DFT results

PET-OMat-S (machine-learned potential) run on yttrium scandium indium nitride YScInN3 in No. 44 finished: shear modulus (Hill average) = 94.03 GPa, Young's modulus (Hill average) = 236.2 GPa, Poisson's ratio (Hill average) = 0.256, longitudinal speed of sound in a polycrystal = 6.841 km/s, transverse speed of sound in a polycrystal = 3.918 km/s, elastic Debye temperature = 549.2 K
GFN1-xTB (tight binding) run on Ga7AlAs6Sb2 in Pm finished: shear modulus (Hill average) = 26.83 GPa, Young's modulus (Hill average) = 69.63 GPa